Calculated properties

GaNi₂Mo [P4/mmm, tetragonal] was studied in MS2, where its density of states within about 0.2 eV of the Fermi level equals 0.780 states/eV per atom and its mean Fermi velocity equals 3.898 10⁵ m/s.
Within r2SCAN, AgNiSc₂ [P4/mmm, tetragonal] is found to have a density of states within about 0.2 eV of the Fermi level of 0.673 states/eV per atom and a mean Fermi velocity of 5.303 10⁵ m/s.
Within LDA (VWN), MgHfNi4 [F-43m] (-3.6% biaxial strain in the (001) plane) is found to have a density of states within about 0.2 eV of the Fermi level of 0.637 states/eV per atom.
Within r2SCAN, GaW₂C [P6₃/mmc, hexagonal] is found to have a density of states within about 0.2 eV of the Fermi level of 0.500 states/eV per atom.
FeNb₃Zr [R3m, rhombohedral] was studied in LDA, where its density of states within about 0.2 eV of the Fermi level equals 0.984 states/eV per atom.
Within WC, Ga₂Mg₅Ba [Immm, orthorhombic] is found to have a density of states within about 0.2 eV of the Fermi level of 0.406 states/eV per atom.
AgZrSc₄ [P4/mmm, tetragonal] was studied in rev-vdW-DF2, where its density of states within about 0.2 eV of the Fermi level equals 1.542 states/eV per atom.
CrBaS₂ [P4/nmm, tetragonal] ((001) biaxial strain, ε = +1.5%) was studied in PBEsol, where its density of states within about 0.2 eV of the Fermi level equals 0.144 states/eV per atom, its spin polarisation near the Fermi level equals 69.92 %, its largest spin moment on one atom equals 3.377 μB, its magnetocrystalline anisotropy (positive for an easy axis) equals 0.055 meV/atom, its magnetocrystalline anisotropy per volume (positive for an easy axis) equals 0.373 MJ/m³ and its orbital moment of the most magnetic element equals -0.022 μB.
L10 IrNb (+2% strain applied along the [001] axis) was studied in r2SCAN, where its density of states within about 0.2 eV of the Fermi level equals 0.828 states/eV per atom, its mean Fermi velocity equals 6.297 10⁵ m/s and its uniaxial stress, positive in tension equals 6.454 GPa.
MgSc2CSn [P4/mmm] was studied in BLYP, where its density of states within about 0.2 eV of the Fermi level equals 0.143 states/eV per atom, its shear modulus (Hill average) equals 70.15 GPa, its Young's modulus (Hill average) equals 165.5 GPa, its elastic constant C11 equals 188.5 GPa, its elastic constant C12 equals 36.24 GPa and its elastic constant C13 equals 41.66 GPa.
Al₃MoTi₄ [P4/mmm, tetragonal] was studied in r2SCAN, where its density of states within about 0.2 eV of the Fermi level equals 0.672 states/eV per atom.
NiIr₂Ti [I4̄m2, tetragonal] was studied in PBEsol, where its density of states within about 0.2 eV of the Fermi level equals 1.061 states/eV per atom and its mean Fermi velocity equals 2.346 10⁵ m/s.